* Pt$_3$TeS$_5$ in Cm, no. 8, nanosheet, 2 layers: HSE06+D3(BJ) calculated direct band gap 1.300 eV
* BaAuAl$_2$Ge in I4mm, no. 107, (100) surface plane, 13.3 Å film: DFT-PBEsol work function Φ 3.51 eV
* CuZnGaSe$_3$ in Cm, no. 8, substitutional cadmium on the zinc site ($\mathrm{Cd_{Zn}}$), 1 in 6: DFT-HSE06 calculated largest eigenvalue gap in the neighborhood of the Fermi level 1.142 eV, calculated energy of the lowest unoccupied state relative to the highest occupied state 1.142 eV
* Cs$_2$Ag$_2$HfSe$_4$ in C222, no. 21: DFT-HSE06 calculated largest eigenvalue gap in the neighborhood of the Fermi level 2.737 eV, calculated energy of the lowest unoccupied state relative to the highest occupied state 2.737 eV
* Ti$_8$C$_2$N in C2/m, no. 12: DFT-r2SCAN electronic density of states near the Fermi level (within about 0.4 eV) 0.793 states/eV per atom
* L12 Pt$_3$Al, substitutional lead on the aluminum site ($\mathrm{Pb_{Al}}$), 1 in 8: DFT-PBEsol electronic density of states near the Fermi level (within about 0.4 eV) 0.567 states/eV per atom
* D022 NbAl$_3$, (100) surface plane, 5.7 Å film: DFT-HSE06 work function Φ 4.45 eV
* Hf3S4Te2 in P3m1, neutral Hf vacancy (site 3 of 3), 36-atom cell: HSE06+D3(BJ) (remark: doubtful: the cell, or its vacuum, may be too small for this result) electronic density of states near the Fermi level (within about 0.4 eV) 0.113 states/eV per atom
* Ga$_2$Al$_2$PAs$_3$ in Pmm2, no. 25: DFT-r2SCAN mean atomic volume 22.2 Å³ per atom
* Pt$_2$NiPdAu$_2$Ga$_2$ in P4mm, no. 99: r2SCAN+rVV10 (remark: doubtful: it includes the strain energy of another functional's geometry) enthalpy of mixing ΔH$_{mix}$ from the P4mm end members PtPdAuGa and PtNiAuGa 18.35 meV per atom
* Cs$_2$NbClI$_5$ in I4mm, no. 107, substitutional bromine on the chlorine site ($\mathrm{Br_{Cl}}$), 1 in 4: DFT-r2SCAN lattice parameter along the a axis 8.264 angstrom, lattice constant c 11.29 angstrom, mean shortest interatomic distance from the doping site 2.562 angstrom, ΔV/V (per-atom volumes) 0.101 %
* NaAgZn$_2$In$_2$S$_6$ in Pm, no. 6: DFT-r2SCAN ΔH$_f$ -0.85 eV atom⁻¹
* Cu$_7$Si in Fm-3m, no. 225: DFT-r2SCAN electronic density of states near the Fermi level (within about 0.4 eV) 0.264 states/eV per atom
* Tl$_2$CSe$_3$ in C2/c, no. 15: DFT-PBEsol (remark: doubtful) electron effective mass 0.57 m₀
* Sr$_2$Zn$_3$O$_5$, (010)-cut slab, about 8 Å thick (on the ordered crystal's own axes): DFT-r2SCAN EA 2.55 eV
* CuAgSb$_2$S$_4$ in Pmn2$_1$, no. 31: DFT (LDA) (remark: doubtful: it includes the strain energy of another functional's geometry) enthalpy of mixing ΔH$_{mix}$ from the Pnma end members CuSbS$_2$ and AgSbS$_2$ 7.886 meV per atom
* CoPt3Ni2 in C2/m, neutral Pt-on-Ni antisite (site 3 of 3), 36-atom cell, from the pure elements: SevenNet-0 (machine-learned potential) formation enthalpy -0.09 eV
* Hf2NbSb in P4/mmm, Ta substituting for Nb, 25% Ta: DFT-PBEsol electronic density of states near the Fermi level (within about 0.4 eV) 0.657 states/eV per atom
* triclinic InAlGa₂P₂Sb₂ in P1: PBEsol+D3(BJ) electron effective mass 0.07 m₀
* MnS6F2 in C2/m: HSE06+D3 (remark: not the ground state) net magnetization 0.56 μB/atom
* Cd3ZnS2Se2 in Cmm2, neutral Cd-on-Zn antisite, 32-atom cell, from the pure elements: DFT-PBEsol formation enthalpy 0.25 eV
* Ca9TeSe2C9 in P-62m: rSCAN strong-absorption onset (α = 10 μm⁻¹) 2.252 eV, R at 589 nm 26.16 %, index of refraction n for 589 nm light 3.092, imaginary part of the refractive index at 589 nm 0.064, index of refraction n for 193 nm light 2.078, imaginary part of the refractive index at 193 nm 1.617
* PtSTe in P2$_1$/m, no. 11, neutral platinum vacancy defect ($\mathrm{v_{Pt}}$), 24-atom cell, from the pure elements: PET-OMAD-S (machine-learned potential) formation enthalpy 2.08 eV
* V$_2$Cr$_2$GaSe$_8$ in Imm2, no. 44, (110) surface plane, 15.1 Å film: DFT-r2SCAN average nearest-neighbour interatomic distance 2.415 angstrom, slab thickness between the outermost nuclei 13.35 angstrom, shortest interatomic distance d$_{min}$ 2.305 angstrom